Calculated properties

* Be$_{3}$SeS$_{2}$ in Cmc2$_{1}$, temperature: 300: Boltzmann equation in r2SCAN avg. lattice thermal conductivity (LTC) at room temperature with the r2SCAN meta-GGA 47.9 W/m-K, lowest directional κ$_{L}$ at room temperature (r2SCAN, phonon BTE) 44.11 W/m-K, ratio of κ$_{L}$ in the most conductive direction to that in the least conductive at room temperature (Boltzmann transport, r²SCAN) 1.21, mean phonon Γ/ω at room temperature (r2SCAN BTE) 0.34 %, fractional contribution of intermode tunnelling to κ$_{ph}$ at room temperature from the phonon Boltzmann equation in r2SCAN 0.25 %
* LaCuO$_{2}$ in P6$_{3}$/mmc, temperature: 300: Boltzmann equation in r2SCAN avg. lattice thermal conductivity (LTC) at room temperature with the r2SCAN meta-GGA 13.6 W/m-K, lowest directional κ$_{L}$ at room temperature (r2SCAN, phonon BTE) 12.73 W/m-K, ratio of κ$_{L}$ in the most conductive direction to that in the least conductive at room temperature (Boltzmann transport, r²SCAN) 1.21, mean phonon Γ/ω at room temperature (r2SCAN BTE) 2.51 %, fractional contribution of intermode tunnelling to κ$_{ph}$ at room temperature from the phonon Boltzmann equation in r2SCAN 0.97 %
* kesterite Cu$_{2}$BeSnSe$_{4}$, temperature: 300: Boltzmann equation in r2SCAN avg. lattice thermal conductivity (LTC) at room temperature with the r2SCAN meta-GGA 6.4 W/m-K, lowest directional κ$_{L}$ at room temperature (r2SCAN, phonon BTE) 6.37 W/m-K, ratio of κ$_{L}$ in the most conductive direction to that in the least conductive at room temperature (Boltzmann transport, r²SCAN) 1.01, mean phonon Γ/ω at room temperature (r2SCAN BTE) 1.85 %, fractional contribution of intermode tunnelling to κ$_{ph}$ at room temperature from the phonon Boltzmann equation in r2SCAN 1.58 %
* Tm$_{3}$O$_{4}$F in C2/c, temperature: 300: Boltzmann equation in r2SCAN avg. lattice thermal conductivity (LTC) at room temperature with the r2SCAN meta-GGA 6.71 W/m-K, lowest directional κ$_{L}$ at room temperature (r2SCAN, phonon BTE) 6.55 W/m-K, ratio of κ$_{L}$ in the most conductive direction to that in the least conductive at room temperature (Boltzmann transport, r²SCAN) 1.05, mode-averaged phonon linewidth normalized by frequency at room temperature with the r2SCAN meta-GGA 2.1 %, fractional contribution of intermode tunnelling to κ$_{ph}$ at room temperature from the phonon Boltzmann equation in r2SCAN 11.24 %
* B$_{2}$O$_{3}$ in Aea2, temperature: 300: Boltzmann equation in r2SCAN avg. lattice thermal conductivity (LTC) at room temperature with the r2SCAN meta-GGA 62.6 W/m-K, lowest directional κ$_{L}$ at room temperature (r2SCAN, phonon BTE) 57.13 W/m-K, ratio of κ$_{L}$ in the most conductive direction to that in the least conductive at room temperature (Boltzmann transport, r²SCAN) 1.16, mean phonon Γ/ω at room temperature (r2SCAN BTE) 0.57 %, fractional contribution of intermode tunnelling to κ$_{ph}$ at room temperature from the phonon Boltzmann equation in r2SCAN 0.64 %; vs experimental value: B2O3 (amorphous): thermal conductivity = 0.58 W/(m K) (300 K)
* NaBa$_{2}$CaHf$_{3}$TaO$_{12}$ in P1, temperature: 300: Boltzmann equation in r2SCAN avg. lattice thermal conductivity (LTC) at room temperature with the r2SCAN meta-GGA 1.79 W/m-K, lowest directional κ$_{L}$ at room temperature (r2SCAN, phonon BTE) 1.65 W/m-K, ratio of κ$_{L}$ in the most conductive direction to that in the least conductive at room temperature (Boltzmann transport, r²SCAN) 1.15, mode-averaged phonon linewidth normalized by frequency at room temperature with the r2SCAN meta-GGA 5.8 %, fractional contribution of intermode tunnelling to κ$_{ph}$ at room temperature from the phonon Boltzmann equation in r2SCAN 39.82 %
* GeSiN$_{2}$ in Pna2$_{1}$, temperature: 300: Boltzmann equation in r2SCAN avg. lattice thermal conductivity (LTC) at room temperature with the r2SCAN meta-GGA 55.0 W/m-K, lowest directional κ$_{L}$ at room temperature (r2SCAN, phonon BTE) 30.15 W/m-K, ratio of κ$_{L}$ in the most conductive direction to that in the least conductive at room temperature (Boltzmann transport, r²SCAN) 2.43, mean phonon Γ/ω at room temperature (r2SCAN BTE) 0.42 %, fractional contribution of intermode tunnelling to κ$_{ph}$ at room temperature from the phonon Boltzmann equation in r2SCAN 0.30 %
* HfTiGeO$_{6}$ in P2$_{1}$/c, temperature: 300: Boltzmann equation in r2SCAN avg. lattice thermal conductivity (LTC) at room temperature with the r2SCAN meta-GGA 3.88 W/m-K, lowest directional κ$_{L}$ at room temperature (r2SCAN, phonon BTE) 3.00 W/m-K, ratio of κ$_{L}$ in the most conductive direction to that in the least conductive at room temperature (Boltzmann transport, r²SCAN) 1.67, mode-averaged phonon linewidth normalized by frequency at room temperature with the r2SCAN meta-GGA 1.9 %, fractional contribution of intermode tunnelling to κ$_{ph}$ at room temperature from the phonon Boltzmann equation in r2SCAN 17.00 %
* PtBe5 in F-43m, temperature: 300: Boltzmann equation in r2SCAN avg. lattice thermal conductivity (LTC) at room temperature with the r2SCAN meta-GGA 20.34 W/m-K, lowest directional κ$_{L}$ at room temperature (r2SCAN, phonon BTE) 20.34 W/m-K, ratio of κ$_{L}$ in the most conductive direction to that in the least conductive at room temperature (Boltzmann transport, r²SCAN) 1.00, mode-averaged phonon linewidth normalized by frequency at room temperature with the r2SCAN meta-GGA 0.7 %, fractional contribution of intermode tunnelling to κ$_{ph}$ at room temperature from the phonon Boltzmann equation in r2SCAN 1.63 %
* MgAl$_{2}$SiAs$_{4}$ in I$\bar{4}$2m, temperature: 300: Boltzmann equation in r2SCAN avg. lattice thermal conductivity (LTC) at room temperature with the r2SCAN meta-GGA 36.9 W/m-K, lowest directional κ$_{L}$ at room temperature (r2SCAN, phonon BTE) 36.66 W/m-K, ratio of κ$_{L}$ in the most conductive direction to that in the least conductive at room temperature (Boltzmann transport, r²SCAN) 1.02, mean phonon Γ/ω at room temperature (r2SCAN BTE) 0.42 %, fractional contribution of intermode tunnelling to κ$_{ph}$ at room temperature from the phonon Boltzmann equation in r2SCAN 0.21 %
* MnCN2 in R-3m, temperature: 300: Boltzmann equation in r2SCAN (remark: without scattering by spins) avg. lattice thermal conductivity (LTC) at room temperature with the r2SCAN meta-GGA 9.4 W/m-K, lowest directional κ$_{L}$ at room temperature (r2SCAN, phonon BTE) 8.34 W/m-K, ratio of κ$_{L}$ in the most conductive direction to that in the least conductive at room temperature (Boltzmann transport, r²SCAN) 1.37
* ZrSnO$_{4}$ in Cmmm, temperature: 300: Boltzmann equation in r2SCAN avg. lattice thermal conductivity (LTC) at room temperature with the r2SCAN meta-GGA 29.4 W/m-K, lowest directional κ$_{L}$ at room temperature (r2SCAN, phonon BTE) 23.68 W/m-K, ratio of κ$_{L}$ in the most conductive direction to that in the least conductive at room temperature (Boltzmann transport, r²SCAN) 1.66, mean phonon Γ/ω at room temperature (r2SCAN BTE) 1.28 %, fractional contribution of intermode tunnelling to κ$_{ph}$ at room temperature from the phonon Boltzmann equation in r2SCAN 1.14 %
* Y$_{2}$TaReB$_{8}$ in Pmc2$_{1}$, temperature: 300: Boltzmann equation in r2SCAN avg. lattice thermal conductivity (LTC) at room temperature with the r2SCAN meta-GGA 37.9 W/m-K, lowest directional κ$_{L}$ at room temperature (r2SCAN, phonon BTE) 32.43 W/m-K, ratio of κ$_{L}$ in the most conductive direction to that in the least conductive at room temperature (Boltzmann transport, r²SCAN) 1.50, mean phonon Γ/ω at room temperature (r2SCAN BTE) 0.34 %, fractional contribution of intermode tunnelling to κ$_{ph}$ at room temperature from the phonon Boltzmann equation in r2SCAN 0.52 %
* LiTaO2 in P63/mmc, temperature: 300: Boltzmann equation in r2SCAN avg. lattice thermal conductivity (LTC) at room temperature with the r2SCAN meta-GGA 27.3 W/m-K, lowest directional κ$_{L}$ at room temperature (r2SCAN, phonon BTE) 8.03 W/m-K, ratio of κ$_{L}$ in the most conductive direction to that in the least conductive at room temperature (Boltzmann transport, r²SCAN) 4.60, mean phonon Γ/ω at room temperature (r2SCAN BTE) 1.65 %, fractional contribution of intermode tunnelling to κ$_{ph}$ at room temperature from the phonon Boltzmann equation in r2SCAN 0.37 %
* CuAu-ordered GaAlN$_{2}$, temperature: 300: Boltzmann equation in r2SCAN avg. lattice thermal conductivity (LTC) at room temperature with the r2SCAN meta-GGA 143.4 W/m-K, lowest directional κ$_{L}$ at room temperature (r2SCAN, phonon BTE) 115.56 W/m-K, ratio of κ$_{L}$ in the most conductive direction to that in the least conductive at room temperature (Boltzmann transport, r²SCAN) 1.36, mean phonon Γ/ω at room temperature (r2SCAN BTE) 0.33 %, fractional contribution of intermode tunnelling to κ$_{ph}$ at room temperature from the phonon Boltzmann equation in r2SCAN 0.05 %
* Os$_{8}$Ga$_{4}$Sn$_{3}$Ge$_{6}$ in C2/c, temperature: 300: Boltzmann equation in r2SCAN avg. lattice thermal conductivity (LTC) at room temperature with the r2SCAN meta-GGA 0.87 W/m-K, lowest directional κ$_{L}$ at room temperature (r2SCAN, phonon BTE) 0.82 W/m-K, ratio of κ$_{L}$ in the most conductive direction to that in the least conductive at room temperature (Boltzmann transport, r²SCAN) 1.15, mode-averaged phonon linewidth normalized by frequency at room temperature with the r2SCAN meta-GGA 5.0 %, fractional contribution of intermode tunnelling to κ$_{ph}$ at room temperature from the phonon Boltzmann equation in r2SCAN 53.05 %
* β-GaN, temperature: 300: Boltzmann equation in r2SCAN avg. lattice thermal conductivity (LTC) at room temperature with the r2SCAN meta-GGA 224.0 W/m-K, lowest directional κ$_{L}$ at room temperature (r2SCAN, phonon BTE) 224.03 W/m-K, ratio of κ$_{L}$ in the most conductive direction to that in the least conductive at room temperature (Boltzmann transport, r²SCAN) 1.00, mean phonon Γ/ω at room temperature (r2SCAN BTE) 0.20 %, fractional contribution of intermode tunnelling to κ$_{ph}$ at room temperature from the phonon Boltzmann equation in r2SCAN 1.00 %; vs experimental value: GaN (P63mc): thermal conductivity = 2 W/(cm K) (approximate)
* CuBe$_{2}$BS$_{4}$ in Pmn2$_{1}$, temperature: 300: Boltzmann equation in r2SCAN avg. lattice thermal conductivity (LTC) at room temperature with the r2SCAN meta-GGA 17.8 W/m-K, lowest directional κ$_{L}$ at room temperature (r2SCAN, phonon BTE) 16.08 W/m-K, ratio of κ$_{L}$ in the most conductive direction to that in the least conductive at room temperature (Boltzmann transport, r²SCAN) 1.22, mean phonon Γ/ω at room temperature (r2SCAN BTE) 0.84 %, fractional contribution of intermode tunnelling to κ$_{ph}$ at room temperature from the phonon Boltzmann equation in r2SCAN 1.30 %
* Ta$_{9}$Ir$_{8}$AuGa$_{2}$Ge$_{7}$ in I$\bar{4}$m2, temperature: 300: Boltzmann equation in r2SCAN avg. lattice thermal conductivity (LTC) at room temperature with the r2SCAN meta-GGA 23.0 W/m-K, mean phonon Γ/ω at room temperature (r2SCAN BTE) 0.24 %
* GaGeCN in P3m1, temperature: 300: Boltzmann equation in r2SCAN avg. lattice thermal conductivity (LTC) at room temperature with the r2SCAN meta-GGA 179.5 W/m-K, lowest directional κ$_{L}$ at room temperature (r2SCAN, phonon BTE) 162.77 W/m-K, ratio of κ$_{L}$ in the most conductive direction to that in the least conductive at room temperature (Boltzmann transport, r²SCAN) 1.15, mean phonon Γ/ω at room temperature (r2SCAN BTE) 0.20 %, fractional contribution of intermode tunnelling to κ$_{ph}$ at room temperature from the phonon Boltzmann equation in r2SCAN 0.00 %
* Cs$_{3}$Sc(BO$_{3}$)$_{2}$ in P2$_{1}$, temperature: 300: Boltzmann equation in r2SCAN avg. lattice thermal conductivity (LTC) at room temperature with the r2SCAN meta-GGA 0.56 W/m-K, lowest directional κ$_{L}$ at room temperature (r2SCAN, phonon BTE) 0.38 W/m-K, ratio of κ$_{L}$ in the most conductive direction to that in the least conductive at room temperature (Boltzmann transport, r²SCAN) 1.70, mean phonon Γ/ω at room temperature (r2SCAN BTE) 5.56 %, fractional contribution of intermode tunnelling to κ$_{ph}$ at room temperature from the phonon Boltzmann equation in r2SCAN 36.47 %
* tangeite (CaCuVO$_{4}$(OH)), temperature: 300: Boltzmann equation in r2SCAN (remark: without scattering by spins) avg. lattice thermal conductivity (LTC) at room temperature with the r2SCAN meta-GGA 2.23 W/m-K, lowest directional κ$_{L}$ at room temperature (r2SCAN, phonon BTE) 1.66 W/m-K, ratio of κ$_{L}$ in the most conductive direction to that in the least conductive at room temperature (Boltzmann transport, r²SCAN) 1.66
* orthorhombic ZnSiN$_{2}$, temperature: 300: Boltzmann equation in r2SCAN avg. lattice thermal conductivity (LTC) at room temperature with the r2SCAN meta-GGA 55.5 W/m-K, lowest directional κ$_{L}$ at room temperature (r2SCAN, phonon BTE) 51.23 W/m-K, ratio of κ$_{L}$ in the most conductive direction to that in the least conductive at room temperature (Boltzmann transport, r²SCAN) 1.17, mean phonon Γ/ω at room temperature (r2SCAN BTE) 0.76 %, fractional contribution of intermode tunnelling to κ$_{ph}$ at room temperature from the phonon Boltzmann equation in r2SCAN 0.40 %
* Ge$_{7}$SiO$_{16}$ in Cmmm, temperature: 300: Boltzmann equation in r2SCAN avg. lattice thermal conductivity (LTC) at room temperature with the r2SCAN meta-GGA 33.9 W/m-K, lowest directional κ$_{L}$ at room temperature (r2SCAN, phonon BTE) 24.59 W/m-K, ratio of κ$_{L}$ in the most conductive direction to that in the least conductive at room temperature (Boltzmann transport, r²SCAN) 2.07, mean phonon Γ/ω at room temperature (r2SCAN BTE) 0.88 %